Computed values

| formula | symmetry | theory | effective mass of electrons [m0] |
|---|---|---|---|
| Cu₃CsO₂ | P3̄m1, #164 | r2SCAN | 1.30 |